## methylated a-SiO2 (SiOCH model) with 2.8 Si-CH3 and 1.4 OH per nm², Mo(C6H6)2 adsorbed, 1.45 nm² surface unit cell
transition-state theory on optB88-vdW//r2SCAN+rVV10 results
remark: not checked against measurements; a structure isn't fully relaxed; one patch of a glass that a learned potential made; the slab may have a lower form
activation energy of non-dissociative desorption at 250 °C (Arrhenius): 0.76 eV
log10 of the molecular desorption rate constant in s⁻¹ at 150 °C: 7.6
log10 of the molecular desorption rate constant in s⁻¹ at 250 °C: 9.3
log10 of the molecular desorption rate constant in s⁻¹ at 350 °C: 10.5
log10 of the molecular desorption rate constant in s⁻¹ at 450 °C: 11.3